Computed values

Q: What does DFT (PBE) give for rhombohedral La₃YO₆ (R3̄) (-1% biaxial strain parallel to (0001))?
A: The strain-induced change in total energy is 1.811 meV/atom and the average in-plane normal stress (+ tensile, − compressive) is -1.553 GPa.

Q: What does DFT (PBE) give for an ultrathin sheet of InTe (indium monotelluride) (uniaxial strain of +1% in the sheet plane, transverse to the shortest primitive vector)?
A: The strain-induced change in total energy is 0.505 meV/atom and the uniaxial stress (tension positive) is 0.401 N/m.